Simulation summary

## Y5ScN6 (space group C2/m), holes
r²SCAN+SOC results
remark: The undoped crystal's own electrons and holes change the coefficient by 10 μV/K or more up to 10¹⁸ per cm³ at 600 K and up to 10¹⁹ at 900 K, and the second set's often at heavier doping and lower temperature too. Those values, of which some even have their sign reversed, hang on the gap, and on giving electrons and holes the same relaxation time. r2SCAN usually makes a gap too narrow. HSE06 gives these bands a gap of 1.05 eV
peak relaxation-time-normalized power factor at room temperature: 11 ×10¹⁰ W/(m K² s)
peak relaxation-time-normalized power factor at 600 K: 37 ×10¹⁰ W/(m K² s)
peak relaxation-time-normalized power factor at 900 K: 81 ×10¹⁰ W/(m K² s)